DFT results

## cubic BAs in F$\bar{4}$3m, (1 1 0)-oriented surface, 6.8 Å thick
GGA-PBEsol results
surface energy: 1.68 J/m2

## ZnZrF6 in Fm-3m, O substituting for F, 16.7% O
GGA-PBEsol results
net spin moment of the cell: 1 μB
largest spin moment on one atom: 0.509 μB

## WO$_3$ in Im$\bar{3}$, Nb on the W site, substituted fraction x = 1/8
GGA-PBE results
lattice constant a: 7.697 Å
mean distance from the doped site to its 6 nearest neighbours: 1.967 Å
change in volume per atom: 1.160 %

## orthorhombic WTe$_2$, As on the Te site (site 3 of 4), substituted fraction x = 1/16
SevenNet-l3i5 (machine-learned potential) results
remark: doubtful: it includes the strain energy of another functional's geometry
substitution energy: 0.39 eV